{"compound": "Ta3V2BeSi3", "space_group": "#193", "method": "LDA", "bulk elastic modulus [GPa]": 228}
{"compound": "ZrW4Zn", "space_group": "#129", "method": "r²SCAN", "bulk elastic modulus [GPa]": 194}